Calculated properties

We ran ωB97M-V//ωB97X-D3(BJ) on gaseous Rh(OH)3 (name: trihydroxorhodium) and found that its proportion of Rh 4d character in the extra electron's orbital in the optimised anion structure is 79 %, its proportion of O 2p character in the extra electron's orbital in the optimised anion structure is 11 %, its proportion of Rh 5s character in the extra electron's orbital in the optimised anion structure is 7 % and its r$_{rms}$ of the extra electron's orbital in the relaxed anion is 1.2 Å. We ran ωB97M-V//ωB97X-D3(BJ) on gaseous RhH(PF3)2 (name: hydridobis(trifluorophosphine)rhodium) and found that its proportion of Rh 4d character in the extra electron's orbital in the optimised anion structure is 33 %, its proportion of H 1s character in the extra electron's orbital in the optimised anion structure is 24 %, its proportion of P 3p character in the extra electron's orbital in the optimised anion structure is 22 %, its proportion of F 2p character in the extra electron's orbital in the optimised anion structure is 5 %, its excess-electron MO fraction outside the free atoms' occupied AO shells (optimized anion) is 11 % and its r$_{rms}$ of the extra electron's orbital in the relaxed anion is 2.0 Å.